DFT results

Ta$_3$AlC (No. 63), lattice fixed to that of Ta$_3$GaC | OFR2 | calculated band gap 0.00 eV
SnMo$_2$S$_5$Se (No. 8), (001) in-plane biaxial strain of -2% | LDA | calculated band gap 0.00 eV